Simulation summary

M-phase (P21/c) ZrO2 (-111) film with 6 layers of metal ions and vacuum on both sides, with 2 H2O taken up on each face, doped with 2 Y for Zr and 1 O vacancy per 44 Å² cell, dopants in the second cation layer | PBEsol on r2SCAN+rVV10 geometries (remark: the same calculation in r2SCAN+rVV10 missed its lab check) | yttrium segregation energy with respect to the slab center (negative values favor segregation) -0.213 eV per Y